First-principles data

Task: estimate the PET-OMat-S (machine-learned potential) result for ordered Sn$_{1.5}$Ge$_{0.5}$C (space group Imm2, #44).
Answer: min. optical phonon freq. at Γ (imag. as negative) 70.54 1/cm

Q: What does PBEsol+D3(BJ) give for ZnO (space group F-43m) (+1% biaxial strain in the (111) plane)?
A: The strain energy E$_s$ is 1.678 meV per atom and the avg. in-plane stress (+ = tension) is 2.494 GPa.

Q: What does MACE-MPA-0 (machine-learned potential) give for PtCuAl$_4$ (space group P4/mmm, #123)?
A: The ΔH$_f$ is -0.35 eV/atom.

Task: estimate the PET-OMat-S (machine-learned potential) result for Sn$_2$CSi$_5$ (space group Cmm2, #35) (-0.75% axial strain in the [010] direction).
Answer: V/N 20.7 A^3/atom

Task: estimate the DFT (PBEsol) result for CsRbAl2BrCl5 (space group Imm2).
Answer: computed lowest direct bandgap 2.027 eV

Q: What does MACE-MPA-0 (machine-learned potential) give for FeNiB (space group Amm2, #38) (+1% axial strain in the [001] direction)?
A: The strain energy E$_s$ is 0.958 meV per atom and the uniaxial stress σ (positive in tension) is 3.402 GPa.

Q: What does MEAM (force field) give for MnFe$_2$Co (space group Cmmm, #65) (under biaxial strain of +3% in the (100) plane)?
A: The V/N is 11.9 A^3/atom.

Task: estimate the SevenNet-l3i5 (machine-learned potential) result for TaSbO$_5$ (space group P1, #1) (P1 configuration, 33% heteroatomic pairs) (remark: doubtful).
Answer: energy relative to the Pm ordering -18.97 meV per atom

Q: What does DFT (PBEsol) give for WMnB$_8$ (space group P2/m, #10)?
A: The V/N is 7.9 A^3/atom.

Task: estimate the PBE0@PBE result for LiTl$_2$InF$_6$ (space group Fm$\bar{3}$m, #225) (+1% axial strain in the [001] direction).
Answer: computed band gap 6.00 eV

Q: What does DFT (PBE) give for ordered Sn$_{0.3}$Si$_{0.7}$ (space group Imm2, #44) (remark: doubtful: it includes the strain energy of another functional's geometry)?
A: The ΔH$_f$ is 0.13 eV/atom.

Task: estimate the GW (G0W0@PBE) result for zincblende tin carbide.
Answer: computed lowest direct bandgap 1.304 eV